Task: estimate the MEAM (force field) result for MnCo7 (P4/mmm).
Answer: elastic constant C44 129.1 GPa and Poisson's ratio (Hill average) 0.359

Task: estimate the MACE-MPA-0 (machine-learned potential) result for tetragonal Hf$_{2}$O$_{6}$PbSr (P4/mmm).
Answer: elastic constant C44 74.90 GPa, Poisson's ratio (Hill average) 0.272, longitudinal speed of sound in a polycrystal 5.759 km/s, transverse speed of sound in a polycrystal 3.221 km/s and elastic Debye temperature 440.1 K

Q: What does MACE-MPA-0 (machine-learned potential) give for Cr2AlSbSe6 (R3)?
A: The elastic constant C44 is 20.09 GPa, the Poisson's ratio (Hill average) is 0.267, the longitudinal speed of sound in a polycrystal is 3.893 km/s, the transverse speed of sound in a polycrystal is 2.196 km/s and the elastic Debye temperature is 251.3 K.

Q: What does MACE-MPA-0 (machine-learned potential) give for SrLiSn (P63/mmc)?
A: The elastic constant C44 is 15.42 GPa, the Poisson's ratio (Hill average) is 0.180, the longitudinal speed of sound in a polycrystal is 3.445 km/s, the transverse speed of sound in a polycrystal is 2.151 km/s and the elastic Debye temperature is 229.8 K.